Relaxed structures from a DFT study of a free-standing (111) film of 6 cation layers cut from brookite (Pbca) TiO2; indexed on a 9.2 × 5.4 × 5.1 Å cell, bare

They can include metastable forms, forms that only their symmetry keeps from distorting, and reference structures, such as a clean host or a free molecule. Many lattices were held, and may come from another functional. Learned potentials proposed many of the starting structures, and made any amorphous part.

A film (96 O and 48 Ti atoms), relaxed in r2SCAN+rVV10:
144
Lattice="7.4735 0 0 -3.5117 9.8966 0 0 0 35.3" pbc="T T F"
O 5.024 3.313 7.006
O 2.954 1.573 7.798
O 2.239 4.378 7.784
O 4.857 6.72 7.859
Ti -1.004 3.001 8.055
Ti 3.619 3.208 8.246
O -2.25 9.398 8.32
O -0.483 4.687 8.519
O 2.264 7.183 8.556
Ti 1.293 5.577 8.75
Ti 4.024 8.128 8.739
O 0.293 1.866 8.764
O -0.118 7.042 9.069
Ti 2.012 0.927 9.198
O 5.349 2.351 9.284
Ti -1.782 6.001 9.253
O 2.644 9.518 9.337
O 4.293 4.697 9.64
Ti 1.041 8.408 9.6
O 2.746 2.675 10.036
O -0.084 9.784 10.124
O 4.753 7.432 10.236
Ti 6.57 1.214 10.284
O 1.487 5.052 10.474
O 0.778 0.605 10.977
Ti 3.226 4.101 11.067
O -0.533 2.941 11.348
O -1.171 5.708 11.283
O 1.401 7.987 11.297
O 5.441 0.895 11.783
Ti 0.211 4.51 11.919
O 3.448 5.97 12.093
Ti -2.279 6.962 12.15
Ti 0.442 9.606 12.212
O 4.347 3.308 12.344
O -1.156 8.486 12.293
O 1.873 3.628 12.539
O 3.844 8.402 12.636
Ti -2.506 9.877 12.735
Ti 2.3 7.201 12.842
O 2.791 1.002 12.886
Ti 5.975 2.439 13.04
O 0.8 6.04 13.176
O -0.059 1.309 13.639
O -0.698 4.051 13.573
Ti 3.001 2.773 13.7
O 1.284 8.829 13.653
O -2.053 6.375 13.936
O 4.789 2.033 14.478
Ti -0.279 5.686 14.693
O 2.773 7.077 14.744
O -2.101 9.466 14.727
O 3.397 4.348 14.8
O 1.918 2.35 15.243
Ti 4.216 5.911 15.373
O -0.089 7.394 15.515
Ti 1.672 8.456 15.545
Ti 0.506 1.1 15.592
O 0.839 4.761 15.844
O 2.815 9.887 15.762
O -1.638 5.021 16.016
O 0.341 9.82 16.078
Ti -1.311 8.714 16.203
Ti 4.988 1.39 16.28
O -0.712 2.402 16.343
Ti 2.467 3.847 16.526
O 4.746 7.458 16.599
O 3.279 5.448 17.041
O 1.294 0.335 17.099
O 3.899 2.715 17.105
Ti -0.499 4.107 17.179
O 1.888 7.775 17.357
O 1.267 3.432 17.943
Ti 3.654 7.1 18.121
O 5.372 0.976 18.2
O -0.745 8.492 18.194
O -0.125 5.759 18.259
O 5.882 3.749 18.7
Ti 0.687 7.36 18.774
O 3.866 8.804 18.957
Ti -1.834 9.817 19.02
Ti 4.466 2.493 19.097
O 2.813 1.387 19.222
O 4.792 6.185 19.283
O 0.34 1.32 19.537
O 2.316 6.447 19.456
Ti 6.16 0.21 19.708
Ti 1.482 2.751 19.754
O 3.244 3.813 19.785
Ti -1.062 5.296 19.927
O 1.236 8.857 20.056
O -0.243 6.859 20.499
O 5.256 1.741 20.573
O 0.382 4.131 20.555
Ti 3.434 5.521 20.606
O -1.633 9.174 20.821
O 5.208 4.833 21.364
O 1.871 2.378 21.647
Ti 0.154 8.435 21.599
O 6.725 0.001 21.661
O 3.854 7.156 21.727
O 2.355 5.166 22.124
Ti -2.82 8.768 22.26
O 3.876 0.308 22.414
Ti 0.855 4.006 22.458
Ti 5.661 1.33 22.565
O -0.689 2.805 22.664
O 1.282 7.579 22.76
O 4.311 2.721 23.006
O -1.192 7.899 22.955
Ti 2.713 1.601 23.088
Ti 5.434 4.244 23.15
O -0.293 5.237 23.206
Ti 2.945 6.697 23.38
O 1.225 0.416 23.517
O 1.754 3.22 24.002
O 4.327 5.499 24.017
O 3.689 8.266 23.951
Ti -0.07 7.105 24.233
O 5.889 0.705 24.322
O 1.669 6.155 24.825
Ti 0.097 0.096 25.016
O 5.876 3.775 25.064
O 3.238 1.423 25.176
O 0.41 8.532 25.263
Ti 2.115 2.799 25.7
O -1.137 6.51 25.66
O 0.512 1.689 25.963
Ti 4.938 5.206 26.047
O -2.194 8.856 26.016
Ti 4.654 0.384 26.102
O 3.273 4.166 26.23
Ti 1.863 5.63 26.55
O 2.862 9.341 26.536
Ti -0.869 3.078 26.561
O 0.892 4.024 26.744
O 3.639 6.52 26.781
O 5.405 1.809 26.98
Ti -0.464 7.999 27.054
Ti 4.159 8.206 27.245
O 5.772 4.487 27.441
O 0.917 6.829 27.516
O 0.201 9.634 27.501
O -1.869 7.894 28.294

A film (96 O and 48 Ti atoms), relaxed in r2SCAN+rVV10:
144
Lattice="7.4735 0 0 -3.5117 9.8966 0 0 0 35" pbc="T T F"
O -0.085 2.256 6.98
O 3.813 9.334 7.402
O 4.823 3.493 7.565
Ti 0.862 0.939 7.805
O 2.632 1.579 8.299
Ti -1.057 3.049 8.31
O 4.892 6.769 8.301
O 2.201 4.383 8.352
Ti 3.515 3.176 8.796
Ti 3.96 8.26 8.879
O -0.508 4.692 8.979
O 2.274 7.173 9.138
O -2.08 9.472 9.214
Ti 1.228 5.56 9.301
O 0.253 1.815 9.4
O 5.272 2.193 9.634
O -0.121 7.057 9.654
Ti -1.841 6.055 9.751
O 2.684 9.48 9.999
O 4.282 4.676 10.184
Ti 1.125 8.347 10.207
Ti 2.06 0.942 10.332
O 2.771 2.669 10.628
O 4.74 7.393 10.743
Ti 6.386 1.287 10.781
O 0.026 9.81 10.808
O 1.464 5.02 11.017
O 0.786 0.669 11.651
Ti 3.267 4.202 11.676
O -1.163 5.689 11.833
O -0.599 2.937 11.867
O 1.4 7.94 11.912
O 5.424 0.905 12.392
Ti 0.181 4.492 12.453
Ti -2.299 7.008 12.53
O 3.433 5.953 12.638
Ti 0.457 9.589 12.842
O 4.339 3.331 12.914
O -1.159 8.482 12.861
O 1.862 3.61 13.082
O 3.833 8.396 13.203
Ti -2.523 9.832 13.419
O 2.802 0.992 13.478
Ti 2.288 7.182 13.457
Ti 5.973 2.417 13.621
O 0.807 6.016 13.743
O -0.694 4.034 14.122
O -0.074 1.306 14.242
Ti 2.977 2.779 14.261
O 1.301 8.799 14.256
O -2.065 6.354 14.48
O 4.784 2.035 15.05
Ti -0.313 5.687 15.231
O 2.774 7.071 15.332
O -2.103 9.459 15.315
O 3.386 4.351 15.362
O 1.911 2.345 15.806
Ti 4.255 5.931 15.892
O -0.095 7.386 16.087
Ti 0.508 1.115 16.203
Ti 1.684 8.457 16.165
O 0.824 4.76 16.408
O 2.82 9.883 16.352
O -1.647 5.014 16.583
O 0.345 9.812 16.661
Ti -1.297 8.69 16.803
Ti 4.976 1.406 16.854
O -0.721 2.4 16.924
Ti 2.482 3.884 17.072
O 4.751 7.448 17.169
O 3.279 5.445 17.618
O 1.3 0.328 17.685
O 3.897 2.712 17.675
Ti -0.497 4.126 17.742
O 1.893 7.765 17.946
O 1.264 3.42 18.497
Ti 3.655 7.079 18.7
O 5.377 0.97 18.782
O -0.126 5.747 18.829
O -0.744 8.476 18.77
O 5.879 3.743 19.276
Ti 0.691 7.326 19.37
O 3.874 8.79 19.542
Ti -1.836 9.796 19.605
Ti 4.482 2.48 19.694
O 2.814 1.379 19.785
O 4.796 6.173 19.865
O 2.321 6.429 20.034
O 0.341 1.305 20.112
Ti 6.163 0.221 20.287
Ti 1.488 2.745 20.258
O 3.242 3.801 20.365
Ti -1.088 5.278 20.514
O 1.246 8.849 20.629
O 0.376 4.098 21.105
O -0.235 6.843 21.069
O 5.264 1.721 21.164
Ti 3.433 5.498 21.205
O -1.617 9.178 21.404
O 5.208 4.815 21.955
O 1.872 2.358 22.197
Ti 0.18 8.443 22.164
O 3.851 7.147 22.308
O 3.233 9.885 22.275
O 2.336 5.159 22.691
Ti -2.809 8.717 22.831
O 3.911 0.291 23.016
Ti 0.854 3.948 22.975
Ti 5.708 1.237 23.249
O -0.684 2.757 23.274
O 1.303 7.57 23.306
O -1.181 7.841 23.478
Ti 2.727 1.627 23.626
O 4.33 2.678 23.601
Ti 5.416 4.195 23.781
O -0.294 5.215 23.756
Ti 2.939 6.693 24.001
O 1.327 0.358 24.108
O 1.745 3.234 24.517
O 4.281 5.464 24.585
O 3.759 8.237 24.57
Ti -0.097 6.926 24.68
O 5.932 0.569 25.006
O 1.66 6.187 25.396
Ti 0.371 0.006 25.649
O 5.864 3.781 25.628
O 3.174 1.486 25.719
O 0.4 8.568 25.733
O -1.227 6.567 26.08
Ti 1.988 2.91 26.266
Ti 4.517 0.533 26.486
O 0.494 1.708 26.497
Ti 4.781 5.322 26.685
O 3.25 4.139 26.753
O -2.252 8.96 26.837
Ti -0.914 3.142 27.138
Ti 1.878 5.769 27.195
O 0.837 4.064 27.297
Ti -0.517 8.162 27.256
O 3.563 6.486 27.426
O 5.52 1.658 27.477
O 0.186 9.672 27.943
O 5.691 4.506 28.02
O 0.683 6.865 27.962
